{"formula": "rocksalt TlBr", "case": "(110) face, 18.6 Å film", "xc": "PET-MAD-S 1.6 (machine-learned potential)", "surface energy [J/m2]": 0.17}
{"formula": "ordered Sc0.5Ga0.5N", "sg": "P3m1", "xc": "PBEsol", "volume [Å³/atom]": 12.7}
{"formula": "Al3Tl3Se5Te", "sg": "Cm", "xc": "SevenNet-0+D3(BJ) (machine-learned potential)", "shear modulus (Hill average) [GPa]": 11.75, "Young's modulus (Hill average) [GPa]": 31.04, "highest zone-centre vibration of the computed cell [cm⁻¹]": 383.0, "Poisson's ratio (Hill average)": 0.321}
{"formula": "ordered Ge0.25Si0.75", "sg": "P3m1", "case": "phosphorus incorporated on the silicon sublattice (P_{Si}) (site 6 of 9), 2.78% P", "xc": "PBEsol", "remark": "doubtful: the moment doesn't fit the electron count, so bands are partly filled on this k-mesh", "net spin moment of the cell [μB]": 0.699, "largest spin moment on one atom [μB]": 0.029}
{"formula": "AgLi2Br3", "sg": "C2/m", "xc": "PBE", "lattice constant a [Å]": 6.929, "lattice constant b [Å]": 11.99, "lattice constant c [Å]": 6.921, "density [g/cm³]": 4.434, "mean distance to the nearest neighbour [Å]": 2.781, "β of the conventional cell [°]": 109.6}
{"formula": "CoNi3Si8", "sg": "Pm-3m", "case": "neutral Co-on-Ni antisite, 24-atom cell", "xc": "PBE", "density of states within about 0.4 eV of the Fermi level [states/eV per atom]": 0.199}
{"formula": "rock-salt ZrC", "sg": "Fm-3m", "case": "(001) surface, 9.4 Å film", "observed": "ZrC (Fm-3m): work function 3.8 eV", "xc": "LDA", "work function [eV]": 4.27}
{"formula": "ordered W0.5Mo0.5Se1.5Te0.25S0.25", "case": "isolated sheet", "xc": "PBE", "remark": "doubtful: it includes the strain energy of another functional's geometry", "formation energy [eV/atom]": -0.59}
{"formula": "MnV3Ta2", "sg": "R-3m", "case": "niobium incorporated on the vanadium sublattice (Nb_{V}), 1 in 12", "xc": "r²SCAN", "remark": "doubtful: it includes the strain energy of another functional's geometry", "substitution energy [eV]": 0.80}
{"formula": "Li2InGa2As", "sg": "P3m1", "case": "Si substituting for Ga (next to 1 As, 3 In and 3 Li), 1 in 12", "xc": "PBE", "remark": "doubtful: it includes the strain energy of another functional's geometry", "substitution energy [eV]": 0.45}
{"formula": "NbScO4", "sg": "I41/a", "case": "(001) face, 8.0 Å film", "xc": "r²SCAN", "electron affinity [eV]": 4.27}
{"formula": "Cu3Se2", "sg": "P-421m", "case": "(100) surface, 6.4 Å film", "xc": "optB88-vdW", "calculated band gap [eV]": 0.00}
{"formula": "wurtzite HgS", "case": "(10-10) face, 14.7 Å film", "xc": "PBE+rVV10L", "remark": "doubtful: it includes the strain energy of another functional's geometry", "surface energy [J/m2]": 0.27}
{"formula": "NbFeO4", "sg": "Cmmm", "observed": "NbFeO4 (monoclinic, P2/c): highest zone-centre phonon 818 cm⁻¹ (Ag, highest Raman-active mode, Raman spectroscopy)", "xc": "MACE-MPA-0 (machine-learned potential)", "remark": "not the ground state; without LO-TO splitting", "highest zone-center phonon [cm-1]": 741}
{"formula": "VMgNaO4", "sg": "Cmcm", "xc": "PBE", "density [g/cm³]": 3.130, "mean distance to the nearest neighbour [Å]": 1.840, "lattice constant a [Å]": 5.679, "lattice constant b [Å]": 8.878, "lattice constant c [Å]": 6.828, "mean distance from Na to its 4 nearest neighbours [Å]": 2.339}
{"formula": "MgHf2Zr", "sg": "Pmm2", "xc": "PBEsol", "lattice constant a [Å]": 3.094, "lattice constant b [Å]": 15.20, "lattice constant c [Å]": 5.474}
{"formula": "TaHf2Sr3O9", "sg": "P4/mmm", "case": "nitrogen incorporated on the oxygen sublattice (N_{O}) (site 2 of 4), 1 in 18", "xc": "r²SCAN", "density of states within about 0.4 eV of the Fermi level [states/eV per atom]": 0.109}
{"formula": "rock-salt HfC", "sg": "Fm-3m", "xc": "r²SCAN", "density of states within about 0.2 eV of the Fermi level [states/eV per atom]": 0.121}
{"formula": "ordered Hg0.5Zn0.5Se0.5Te0.5", "sg": "P3m1", "case": "(11-20) face, 8.6 Å film", "xc": "PBEsol", "electron affinity [eV]": 4.30}
{"formula": "TiMoNi4", "sg": "C2/m", "case": "(110) surface, 5.0 Å film", "xc": "r²SCAN", "work function [eV]": 4.40}
{"formula": "P", "case": "sheet, under +0.8% of biaxial strain in its plane", "xc": "vdW-DF-C09", "ionization potential [eV]": 5.15}
{"formula": "ordered Ge0.4Si0.6", "sg": "C2/m", "case": "(001) face, 10.6 Å film, hydrogen-capped", "xc": "PBEsol", "ionization potential [eV]": 4.82}
{"formula": "ordered TaAs0.5P0.5", "sg": "Imm2", "case": "(100) face, 8.4 Å film", "xc": "PBE", "calculated band gap [eV]": 0.00}
{"formula": "V2O2ClBr", "sg": "Pmm2", "case": "sheet, 2 layers", "xc": "PBE+D3(BJ)", "cleavage energy [J/m2]": 0.29}
{"formula": "ordered GaP0.5As0.5", "sg": "P3m1", "case": "(11-20) face, 3.9 Å film", "xc": "revPBE", "surface energy [J/m2]": 0.37}
{"formula": "NiBe", "case": "thin film exposing the (110) face, about 11 Å thick", "xc": "optB88-vdW", "density of states within about 0.2 eV of the Fermi level [states/eV per atom]": 0.406}
{"formula": "rutile MgF2", "case": "neutral hydrogen at an interstitial site (H_{i}), 24-atom cell", "xc": "PBE", "net spin moment of the cell [μB]": 1}
{"formula": "Al2NP", "sg": "R3m", "xc": "HSE06", "calculated band gap [eV]": 0.21}
{"formula": "NiPdSi2", "sg": "P21/m", "case": "neutral nickel antisite on the silicon site (Ni_{Si}) (6-fold site), 32-atom cell, from the pure elements", "xc": "PET-OMat-S (machine-learned potential)", "formation energy [eV]": 1.25}
{"formula": "B2AlN3", "sg": "I-4m2", "case": "(100) face, 8.2 Å film", "xc": "SCAN", "ionization potential [eV]": 5.67}
{"formula": "LaYO3", "sg": "C2/m", "case": "(010) surface, 3.8 Å film", "xc": "PBEsol", "surface energy [J/m2]": 0.99}
{"formula": "Ti3Mo3C4Si2", "sg": "P3m1", "xc": "MS2", "density of states within about 0.4 eV of the Fermi level [states/eV per atom]": 0.478}